We ran r2SCAN+rVV10 on ordered Cd<sub>0.8</sub>Zn<sub>0.2</sub>Se(11-23) (R3m, #160) and found that its surface energy σ is 0.6 J m⁻².
When MgMoN<sub>2</sub>(10-14) (P6<sub>3</sub>/mmc, #194) is calculated with r²SCAN, the surface energy σ is 2.9 J m⁻².
We ran r²SCAN on pyrochlore Ca<sub>2</sub>Ru<sub>2</sub>O<sub>7</sub>(311) (remark: may be polar) and found that its surface energy σ is 1.5 J m⁻².
We ran r²SCAN on YMg<sub>4</sub>Pd(211) (Pmma, #51) and found that its surface energy σ is 0.9 J m⁻².
We ran r²SCAN on the (30-31) surface of LaRh6Si4 (P-6m2) and found that its surface energy σ is 2.0 J m⁻².
We ran r²SCAN on YMoC<sub>2</sub>(101) (Pnma, #62) and found that its surface energy σ is 1.6 J m⁻².
We ran r2SCAN+rVV10 on the (0001) surface of YInSe2 (R-3m) (remark: may be polar) and found that its surface energy σ is 0.7 J m⁻².
We ran r²SCAN on ScHfGe<sub>4</sub>(113) (Amm2, #38) and found that its surface energy σ is 1.2 J m⁻².
We ran r²SCAN on the (100) surface of LuOs2Al10 (Cmcm) and found that its surface energy σ is 1.4 J m⁻².
When the (331) surface of Fe2VSi (Fm-3m) is calculated with r²SCAN, the surface energy σ is 2.6 J m⁻².
We ran r²SCAN on the (10-2) surface of Cd3Ga2Te6 (C2) and found that its surface energy σ is 0.3 J m⁻².
When Fe<sub>3</sub>Ni(113) (Cmmm, #65) is calculated with r²SCAN, the surface energy σ is 2.5 J m⁻².